Computed values

| formula | symmetry | system | functional | remark | result |
|---|---|---|---|---|---|
| Co | P6$_{3}$/mmc, hexagonal | randomly distributed B interstitials, defect-to-lattice-site ratio 6.2:100, initial spin moments aligned parallel, no thermal displacements, directional average | PBEsol + Kubo-Greenwood | not checked against measurements; functionals differ widely on it; many defects may have changed form on relaxing; not fully relaxed | spin-up residual resistivity (spin parallel to the initial moments) 33 μΩ·cm; single-spin-channel residual resistivity ρ$_{0}$ (spin antiparallel to the initial magnetisation) 100 μΩ·cm |
| Cu | Fm-3m | randomly placed Co atoms on Cu sites, 12.0 per 100 lattice sites, begun with parallel moments, atoms at rest, averaged over directions | r2SCAN + Kubo-Greenwood on PBEsol geometries | over 15% unsure, as the sampled cells differ; functionals differ widely on it; from only two cells; this functional tends to overestimate metals' moments | spin-up residual resistivity (spin parallel to the initial moments) 1.7 μΩ·cm; single-spin-channel residual resistivity ρ$_{0}$ (spin antiparallel to the initial magnetisation) 120 μΩ·cm |
| Al$_{2}$Ti | Cmmm, orthorhombic | disorder due to antisite defects, long-range order 0.74, with 1 for full order and 0 for random, initialized ferromagnetically, frozen ions, averaged over crystal directions | LDA + Kubo-Greenwood on PBEsol geometries | not checked against measurements; relaxed without spin | spin-up residual resistivity (spin parallel to the initial moments) 290 μΩ·cm; single-spin-channel residual resistivity ρ$_{0}$ (spin antiparallel to the initial magnetisation) 290 μΩ·cm |
| TiSi | Pnma | randomly placed Si vacancies, 12.0 per 100 lattice sites, or 24% of the Si sites, begun with parallel moments, atoms at rest, averaged over directions | PBEsol + Kubo-Greenwood | may be somewhat high, as the method gives the perfect crystal a resistivity too; the host has few or slow carriers, so it may be off severalfold; the lattice partly rebuilt itself on relaxing; a cell changed shape, which a film might not allow; not fully relaxed; relaxed without spin | spin-up residual resistivity (spin parallel to the initial moments) 360 μΩ·cm; single-spin-channel residual resistivity ρ$_{0}$ (spin antiparallel to the initial magnetisation) 360 μΩ·cm |
| amorphous Ni48Al12O40 | - | melt-quenched, begun with parallel moments, atoms at rest | PBEsol + Kubo-Greenwood | this method missed its lab check on glasses; the true value may be far higher, owing to localization; functionals differ widely on it; its elements have begun to separate, so it may depend on the cell's size; a learned potential made the glass | residual resistivity of the spin channel parallel to the starting moments 1300 μΩ·cm; ρ$_{res}$ of the spin channel opposite to the starting moments alone 630 μΩ·cm |
| CoSi | P2$_{1}$3, cubic | randomly distributed C interstitials, defect-to-lattice-site ratio 12.0:100, initial spin moments aligned parallel, no thermal displacements, directional average | LDA + Kubo-Greenwood on PBEsol geometries | not checked against measurements; unreliable and perhaps mostly an artifact, as the method gives even the perfect crystal a sizable resistivity; the host has few or slow carriers, so it may be off severalfold; the interstitials may not be on their most stable site; another site could change it twofold or more; the lattice partly rebuilt itself on relaxing; a cell changed shape, which a film might not allow; not fully relaxed | spin-up residual resistivity (spin parallel to the initial moments) 620 μΩ·cm; single-spin-channel residual resistivity ρ$_{0}$ (spin antiparallel to the initial magnetisation) 620 μΩ·cm |